Q: What does DFT-r2SCAN give for NiSi (Pnma) (MnP-type structure, axes b < a < c, in tension along [110], other stresses relaxed) (remark: the structure may change to another form before the highest stress)?
A: The separation of the nickel–silicon neighbours most extended by the load at 12.8% applied tensile strain is 2.715 Å, the separation of the nickel–silicon neighbours most extended by the load at 13.1% applied tensile strain is 2.726 Å, the separation of the nickel–silicon neighbours most extended by the load at 13.8% applied tensile strain is 2.752 Å, the separation of the nickel–silicon neighbours most extended by the load at 15% applied tensile strain is 2.805 Å and the separation of the nickel–silicon neighbours most extended by the load at 17.5% applied tensile strain is 2.923 Å.